Calculations on H_O in a-GaSnO (Ga:Sn = 1:1) (no. of sampled sites that can trap electrons: 6, Fermi level position: CBM) with HISS (remark: a learned potential made the glass; not checked against measurements) yield a fraction of sites where charge state +1 has the lowest formation energy of 83 % and a fraction of sites where charge state -1 has the lowest formation energy of 17 %.

Calculations on a-In-Y-O (In:Y = 5:1) containing an H_i defect (no. of sampled sites that can trap electrons: 12, Fermi level position: CBM) with HSE06 (relaxed in HSE06) (remark: a learned potential made the glass; not checked against measurements) yield a fraction of sites where charge state +1 has the lowest formation energy of 100 %.

With HSE06 (relaxed in HSE06), we obtain for H_O in a-InScO (In:Sc = 5:1) (no. of sampled sites that can trap electrons: 5, Fermi level position: CBM) (remark: a learned potential made the glass; not checked against measurements) a fraction of sites where charge state +1 has the lowest formation energy of 100 %.

Calculations on an O vacancy holding one H in amorphous In-Si oxide (In:Si = 5:1) (11 sampled sites that can trap electrons, Fermi level at the conduction band minimum) with HSE06 (relaxed in HSE06) (remark: a learned potential made the glass; not checked against measurements) yield a fraction of sites where charge state +1 has the lowest formation energy of 100 %.

Calculations on an O vacancy holding one H in amorphous In-Ga-Sn-Zn oxide (In:Ga:Sn:Zn = 2:1:1:2) (12 sampled sites that can trap electrons, Fermi level at the conduction band minimum) with HSE06 (remark: a learned potential made the glass; not checked against measurements) yield a fraction of sites where charge state +1 has the lowest formation energy of 100 %.

Calculations on an O vacancy holding one H in amorphous Sn-Zn oxide (Sn:Zn = 2:1) (6 sampled sites that can trap electrons, Fermi level at the conduction band minimum) with r2SCAN (remark: a learned potential made the glass; not checked against measurements) yield a fraction of sites where charge state +1 has the lowest formation energy of 100 %.